DFT results

Cs$_2$TiTeS$_2$ (space group Cmcm, no. 63)
functional: an optimally tuned hybrid with spin-orbit coupling
calculated band gap: 2.41 eV

GaAl$_3$N$_4$ (space group P6$_3$mc, no. 186)
functional: DFT-r2SCAN
splitting between the spin-up and spin-down conduction band minima: 0.00 eV
splitting between the lowest and next conduction bands at the conduction band minimum: 1.99 eV
minimum energy spacing between the highest and second-highest valence bands near the band edge: 0.00 eV
minimum eigenvalue of the hole effective-mass tensor: 0.58 m_0
maximum eigenvalue of the hole effective-mass tensor: 3.20 m_0
abs(E$_v$↑ − E$_v$↓): 0.00 eV

VMoC (space group P31m, no. 157)
functional: DFT-r2SCAN
modulus of rigidity (G): 146 GPa
modulus of elasticity in tension: 375 GPa

CsSc$_6$Se$_8$ (space group P2/m, no. 10)
functional: DFT-r2SCAN
calculated band gap: 0.00 eV